Computed values

DFT-r2SCAN run on low-density amorphous structure of InGaZnO₄ at 5.53 grams per cubic centimetre, O atom (bonded to 1 In, 1 Ga and 1 Zn; 3.30 Å from the defect) at an O vacancy holding one H (charge -1; as H on metal; the missing O was bonded to 2 In and 1 Zn; nearest metals Zn at 1.7 Å, In at 1.7 Å, In at 2.3 Å, Zn at 3.2 Å and In at 3.3 Å) (remark: such values missed their lab check; a learned potential made the glass; metals trap two of the electrons, and in HSE06 such forms are almost never as stable as charge +1) finished: quadrupole coupling C_Q of ¹⁷O = 4.07 MHz, field-gradient asymmetry η = 0.75